Simulation summary

ordered Mg0.25Zn0.75As [P21, monoclinic] by HSE06 → computed band gap E_g 0.86 eV
PdSnF8 [P-1, triclinic] by r²SCAN+rVV10 → total magnetic moment per atom 0.00 μ_B/atom
Y7As3Se6 [C2/m] by r2SCAN → enthalpy of formation -1.99 eV atom⁻¹
Co7Pt24Si [Pm-3m, cubic] by r2SCAN → density ρ 18.32 g cm⁻³, E_compound − E_competing phases 39 meV atom⁻¹, energy of cohesion 5.59 eV atom⁻¹, N(E_F) 0.81 per eV per atom
InCl (indium monochloride) [Cmcm, orthorhombic] by HSE06+D3 → enthalpy of formation -0.89 eV atom⁻¹ [expt.: InCl (P213): formation enthalpy = -186 kJ/mol (298 K)]
BiTh2O2 [I4/mmm, tetragonal] by r2SCAN → incompressibility 119 GPa
CsLiCa2Re2O10 [P21, monoclinic] by r2SCAN → computed band gap E_g 2.51 eV
PtV2O6 [P-1, triclinic] by r2SCAN → mean atomic volume 11.7 A^3/atom
ordered W0.5Mo0.5Se2 [Pm, monoclinic] by HSE06+D3 → total magnetic moment per atom 0.00 μ_B/atom
CdZn3In4Ge4N12 [P1] by r2SCAN → mean atomic volume 13.0 A^3/atom
3R-MoS2 [R3m] by r²SCAN+D4 → enthalpy of formation -1.00 eV atom⁻¹ [expt.: MoS2 (P63/mmc): formation enthalpy = -275.31 kJ/mol (298 K)]
Zr4Si5Se3 [P4mm, tetragonal] by r2SCAN → total magnetic moment per atom 0.00 μ_B/atom
VAl4 [C2/m, monoclinic] by r2SCAN → fractional area of the dominant set of symmetry-equivalent faces on the Wulff polyhedron 46 %, flatness of the Wulff construction 1.54
CsRaBiTeO6 [R-3m, rhombohedral] by PBEsol → incompressibility 117 GPa
Ca2Lu3GaSi2O12 [I41/acd], (101) surface by r2SCAN (remark: may be polar) → E_surf 1.77 J m⁻²
Nb2ZnAl7 [Amm2, orthorhombic], (001)-oriented surface, slab: large by RPBE → E_ads(H) from RPBE -0.10 eV, E_ads(N) from RPBE -1.18 eV, difference in energy of adsorption (H minus N) at the GGA-RPBE level 1.08 eV